Calculated properties

Q: What does HSE12s give for the (11-20) surface of Zr2InN (space group R-3m) (8.1 Å film)?
A: The density of states N(E) averaged over approximately E_F ± 0.2 eV is 0.497 states/eV per atom.

Task: estimate the MVS result for a (001) slab of BaCaSn (approx. thickness 10 Å, Pd instead of the outermost Ba).
Answer: density of states N(E) averaged over approximately E_F ± 0.2 eV 0.422 states/eV per atom

Task: estimate the vdW-DF2 result for the (001) surface plane of BaInPd (space group #12) (film thickness 22.8 Å).
Answer: density of states N(E) averaged over approximately E_F ± 0.2 eV 0.691 states/eV per atom

Q: What does DFT (PBEsol) give for the (100) surface plane of As3Ga5Sb2 (space group #119) (film thickness 6.2 Å)?
A: The E_vac − E_VBM is 4.66 eV.